First-principles data

[r2SCAN] Zn₃Au₂Nb in P4/mmm: stiffness coefficient c11 = 204 GPa, stiffness coefficient c12 = 99.0 GPa, stiffness coefficient c13 = 135 GPa, stiffness coefficient c33 = 145 GPa, stiffness coefficient c44 = 63.8 GPa, stiffness coefficient c66 = 26.9 GPa
[r2SCAN] Zn₄Au₂Y in P4₂/mnm (remark: metallic, and in good metals electrons carry most of the heat): K/G = 6.17, longitudinal wave velocity = 3.52 km s⁻¹, shear wave velocity = 1.29 km s⁻¹, average sound velocity = 1.46 km s⁻¹, ΘD = 167 K, amorphous limit of the lattice thermal conductivity = 0.50 W m-1 K-1
[r2SCAN] Ga₃PdY in Pnma: ΔEf = -0.69 eV/atom
[r2SCAN] Ga₇AuSr₂ in P4̄m2: ε″ (interband, 0.5 eV) = 59, ε″ (interband, 0.75 eV) = 33, ε″ (interband, 1 eV) = 20, ε″ (interband, 1.25 eV) = 19, ε″ (interband, 1.5 eV) = 17, ε″ (interband, 2 eV) = 26
[r2SCAN] Mg3WRh4 in P4/mmm: distance between the nearest magnesium and rhodium atoms = 2.63 Å, distance between the nearest tungsten and rhodium atoms = 2.68 Å
[r²SCAN+rVV10 shifted to the HSE06 gap] BeAgCl₄ in I4̄: theoretical excess of the optical onset over the energy gap = 0.24 eV, direct absorption edge (α = 10 μm⁻¹) = 1.58 eV, direct optical absorption coefficient α at λ = 589 nm = 12 per μm, ideal solar cell efficiency η (thickness L = 0.5 μm, direct absorption) = 20.3 %
[r2SCAN] Pt₂NiFe in P4/mmm: width of the photon-energy range with hyperbolic dispersion = 0.00 eV, mean ε2 over 800–2500 nm (interband only, no Drude term) = 34
[r2SCAN] ScNbZn6 in P4/mmm: modulus of rigidity (G) = 56.5 GPa, E-modulus = 144 GPa, lateral contraction ratio ν = 0.27, ρ_calc = 7.07 g cm⁻³, incompressibility K = 106 GPa, Ranganathan–Ostoja-Starzewski anisotropy index = 1.1